First-principles data

- KBiS2 [R-3m], neutral S vacancy, 28-atom cell, from the pure elements: LDA (remark: doubtful: it includes the strain energy of another functional's geometry) formation energy 2.3 eV
- triclinic AlIn₅P₂As₃Sb [P1]: GGA-PBEsol (remark: doubtful: it includes the strain energy of another functional's geometry) energy of mixing from Al6P2As3Sb and In6P2As3Sb in the Cm structure -3.356 meV/atom
- monoclinic Mg₄ZnO₅ [C2/m]: rigid-ion Morse (force field) volume 9 Å³ per atom
- tetragonal sodium octafluoroprotactinate(V) (Na₃PaF₈) [I4/mmm], Cd_Na center (site 1 of 2), 1 in 6: PET-OMat-S (machine-learned potential) substitution energy 3.1 eV
- RuAl2 [P4/mmm], Ga substituting for Al, 1 in 16: SevenNet-0 (machine-learned potential) substitution energy 0.2 eV
- trigonal FePtNi₄ [P3m1]: SevenNet-0 (machine-learned potential) shear modulus (Hill average) 64.26 GPa, Young's modulus (Hill average) 177.3 GPa, elastic constant C11 349.7 GPa, elastic constant C12 243.8 GPa, elastic constant C13 161.6 GPa, elastic constant C33 382.1 GPa
- tetragonal LaBiAl₂O₆ [I4̄2m], V_La⁰ center, 40-atom cell: PBE+D3(BJ) net spin moment of the cell 2.914 μB, largest spin moment on one atom 0.177 μB
- orthorhombic La₄O₂Se₃S [Pmc2₁]: GGA-PBEsol mean electron effective mass 0.56 electron masses
- rhombohedral MnZnO₃ [R32], La_Mn center, 1 in 8: GGA-PBEsol net spin moment of the cell 4 μB, largest spin moment on one atom 2.232 μB
- orthorhombic tantalum pentoxide (Ta₂O₅) [Pbam], Ti_Ta center, 1 in 8: HSE06 calculated widest gap near the Fermi level 4.027 eV, calculated gap between filled and empty levels 0.000 eV [experimental value: undoped Ta2O5 (phase not stated): band gap = 3.85 eV (crystalline)]
- trigonal WMoSe₃Te [P3m1], Sb_Te center, 1 in 4: PBE+D3(BJ) lattice constant a 3.320 Å, lattice constant c 13.02 Å, mean distance from the doped site to its 3 nearest neighbours 2.780 Å, change in volume per atom -0.563 %
- C49 zirconium disilicide: LDA density of states within about 0.2 eV of the Fermi level 0.223 states/eV per atom
- rhombohedral ZrTiN₂ [R3̄m]: GGA-PBE lattice constant a 3.140 Å, lattice constant c 15.30 Å
- orthorhombic Ba₃Ca₃Hg₄ [Amm2]: GGA-PBEsol density 6.304 g/cm³, mean distance to the nearest neighbour 3.296 Å, lattice constant a 4.386 Å, lattice constant b 12.49 Å, lattice constant c 12.83 Å, mean distance from Ba to its 6 nearest neighbours 3.492 Å
- rhombohedral HgZrS₃ [R3̄c]: HSE06@PBE calculated band gap 1.7 eV
- trigonal lanthanum lutetium oxide (LaLuO₃) [P3m1], (112̄0) surface, 7.5 Å film: GGA-PBE mean distance to the nearest neighbour 2.179 Å, distance between the film's outermost nuclei 6.019 Å, shortest distance between two atoms 2.107 Å